Crystal, Symmetry, System, Functional, Result
CaBiO3, "R3, #146", at a pressure of 10 GPa, DFT-HSE06, calculated band gap 3.37 eV
CsRbTeF6, "P3, #143", "+1% (0001) biaxial strain, out-of-plane dimension fixed", DFT-HSE06, calculated minimum direct energy gap 6.277 eV
TaIr3Al2, "P4/mmm, #123", -, DFT-r2SCAN, enthalpy of formation -0.96 eV per atom
1T-HfSe2, "P-3m1, #164", -, r²SCAN+rVV10, atomic volume 25.2 Å³ per atom